First-principles data

Task: estimate the DFT (r2SCAN) result for an O atom (bonded to 1 Ga and 2 Zn; 3.89 Å from the defect) at an O vacancy holding two H (charge +2; as one H on metal and a hydroxyl; the missing O was bonded to 1 Ga and 3 Zn; nearest metals Ga at 1.7 Å, Zn at 2.1 Å, Zn at 2.3 Å, Zn at 2.9 Å and Ga at 3.4 Å) in amorphous Ga-Zn-O with Ga:Zn = 1:2 (remark: such values missed their lab check; a learned potential made the glass).
Answer: electric quadrupole coupling constant C_Q of the O-17 nucleus 4.19 MHz and EFG asymmetry parameter η 0.89